BiPtTe (P213) was studied in r²SCAN, where its net magnetic moment equals 0.00 μB/atom.
RhFe3F12 (#167) was studied in r2SCAN+U, where its volume equals 12.3 Å³/atom.
SnGa3Ni12 (#123) was studied in r²SCAN (remark: the magnetic order is undecided), where its largest atomic moment equals 0.42 μB, its magnetisation equals 0.20 T, its size of the spin polarisation at Fermi level equals 62 % and its lead of parallel spins over the best other order equals 0.0 meV per magnetic atom.
Cr3GeC (#63) was studied in GGA-PBE, where its net magnetic moment equals 0.00 μB/atom.
Within r²SCAN, Hg2Ag2Mn (#12) is found to have a volume of 19.7 Å³/atom.
BaYO4B (#174) was studied in DD-r2SCANH with spin-orbit coupling, where its excess of the least direct gap over the band gap by DD-r2SCANH equals 0.00 eV.
Within PBE+U, FeNiLa2O6 (#12) is found to have a largest atomic moment of 3.33 μB, a magnetisation of 0.00 T and a lead of parallel spins over the best other order of -26 meV per magnetic atom.
Within r²SCAN, AlBeB (#164) is found to have a formation energy of -0.07 eV/atom.
Be2Mn (#194) was studied in r²SCAN, where its largest atomic moment equals 3.06 μB, its magnetisation equals 0.00 T, its size of the spin polarisation at Fermi level equals 0.0 % and its lead of parallel spins over the best other order equals -226 meV per magnetic atom.
YLu3O6 (#11) was studied in r2SCAN+rVV10, where its density equals 9.81 g/cm³, its energy above competing phases equals 77 meV/atom and its cohesive energy equals 7.36 eV/atom.
Within r2SCAN+D4, Si2(NH3)NH3Cl10 (P1) is found to have a density of 1.76 g/cm³ and an energy above competing phases of 139 meV/atom.
In experiments on BaMoO4 (I41/a), the density is 4.975 g/cm³ (298 K). Within r2SCAN+U, tetragonal barium molybdate is found to have a density of 4.91 g/cm³ and an energy above competing phases of -113 meV/atom.
Within r2SCAN+U, FeScF6 (R-3) is found to have a volume of 14.0 Å³/atom.
cesium fluorosulfate (CsSO3F) (#160) was studied in HSE, where its calculated least direct gap equals 6.85 eV, its density equals 2.94 g/cm³ and its energy above competing phases equals 18 meV/atom.
Within r2SCAN+rVV10, Ta11W3Pt2S2 (P4mm) is found to have a formation energy of -0.42 eV/atom.
Within GGA-PBE, Mo3N2 (#139) is found to have a density of 9.31 g/cm³, an energy above competing phases of 69 meV/atom, a cohesive energy of 6.15 eV/atom and a states at Fermi level of 0.68 per eV per atom.
lead aluminate (PbAl2O4) (#40) was studied in HSE, where its calculated least direct gap equals 5.27 eV.
Within r2SCAN+rVV10, V6Nb8K8O39 (#164) is found to have a density of 3.69 g/cm³, an energy above competing phases of 30 meV/atom and a cohesive energy of 6.03 eV/atom.
BaCuP (P63/mmc) was studied in HSE, where its calculated band gap equals 0.00 eV.
BiAg2Cs (#141) was studied in GGA-PBEsol, where its net magnetic moment equals 0.00 μB/atom.
Within r²SCAN, Rb4CO2(C2O4)2 (P2/m) is found to have a volume of 16.8 Å³/atom.
vanadium (V) (#191) (no spin) was studied in GGA-PBE, where its formation energy equals 0.11 eV/atom.
Within r2SCAN+U, IrNiO3 (#2) is found to have a volume of 10.4 Å³/atom.
Within r2SCAN+rVV10, ReOF5 (P-1) is found to have a density of 5.32 g/cm³, an energy above competing phases of -47 meV/atom and a cohesive energy of 4.45 eV/atom.